Simulation summary

Mg3Cd4Se7 [R3m, rhombohedral]
functional: DFT (LDA)
remark: doubtful: it includes the strain energy of another functional's geometry
ΔHf: -0.80 eV per atom

Ca2SbI [P3m1, trigonal]
functional: DFT-PBEsol
frequency of the lowest Γ-point optical mode (negative values denote imaginary frequencies): 50.50 cm^-1
mean high-frequency relative permittivity: 5.934
long-wavelength index of refraction (isotropic average): 2.436

Ti2Ag3 [Cmcm, orthorhombic]
functional: SCAN+rVV10
remark: doubtful: it includes the strain energy of another functional's geometry
ΔHf: -0.04 eV per atom

Rb4K8SbAsBi2 [Imm2], at 1 GPa
functional: PBE0
calculated lowest direct band-gap energy E_dir: 1.136 eV